| compound | space group | system | theory | remark | surface energy [J/m²] |
|---|---|---|---|---|---|
| VPd₂ | Immm | (100) facet, d_slab = 6.7 Å | MEAM (force field) | - | 2.24 |
| SrScAgSSe₂ | Cmcm | (110) facet, d_slab = 7.7 Å | PET-OMat-S (machine-learned potential) | - | 0.45 |
| Y4C2Te | R-3m | (11-20) surface, 5.5 Å film | DFT-PBEsol | - | 1.25 |
| Zr₂IrPtSi₂ | Pmn2₁ | (100) facet, d_slab = 5.8 Å | DFT-HSE06 | doubtful: it includes the strain energy of another functional's geometry | 2.60 |
| Ca₃YHf₂As₆ | C2/m | (010) facet, d_slab = 17.8 Å | HSEsol | doubtful: it includes the strain energy of another functional's geometry | 1.23 |
| Ba₈AuIn₂ | C2/m | (001) facet, d_slab = 15.1 Å | vdW-DF2 | doubtful: it includes the strain energy of another functional's geometry | 0.69 |
| Ni₂CuAl₄ | R-3m | (11-20) facet, d_slab = 10.1 Å | DFT-r2SCAN | - | 1.58 |
| Rh4PtGa5 | P4/mmm | (110) surface, 4.1 Å film | DFT-PBEsol | - | 1.65 |
| LaYAu₄ | P4/mmm | (110) facet, d_slab = 10.6 Å | DFT-HSE06 | doubtful: it includes the strain energy of another functional's geometry | 0.77 |
| Ca₂PtP | Amm2 | (010) facet, d_slab = 8.6 Å | DFT (LDA) | doubtful: it includes the strain energy of another functional's geometry | 1.00 |
| Cr2Rh3Zn | P4/mmm | (110) surface, 6.3 Å film | DFT-PBEsol | - | 2.15 |
| LaRh2SbAs | P4/nmm | (100) surface, 6.6 Å film | DFT (LDA) | doubtful: it includes the strain energy of another functional's geometry | 1.39 |